First-principles data

HSE06 on r²SCAN geometries predicts that an In atom (bonded to 6 O; 3.80 Å from the defect) at an O vacancy with one H 2.3 Å away (charge -1; as H on metal; the missing O was bonded to 3 In; the metals nearest to the vacant site are In at 1.3 Å, In at 2.0 Å, In at 2.5 Å, In at 3.7 Å and In at 3.8 Å) in non-crystalline In-Ga oxide of metal composition In:Ga = 3:1 (remark: such values missed their lab check, which had only other elements; a learned potential made the glass; the structure isn't a minimum in HSE06; it may ionize in a larger cell; metals trap two of the electrons, and in HSE06 such forms are almost never as stable as charge +1) has an indium-115 quadrupolar coupling C_Q of 169 MHz.

LAK on r²SCAN geometries gives an In atom (bonded to 6 O; 2.68 Å from the defect) at interstitial H (charge -1; as a hydroxyl; nearest metals In at 2.6 Å, In at 2.6 Å, In at 2.7 Å, Ga at 3.1 Å and In at 3.1 Å) in amorphous 4:1:1 indium-gallium-zinc oxide (remark: such values missed their lab check, which had only other elements; a learned potential made the glass; metals trap two of the electrons, and in HSE06 such forms are almost never as stable as charge +1; includes a lasting rearrangement of the glass) an indium-115 quadrupolar coupling C_Q of 173 MHz.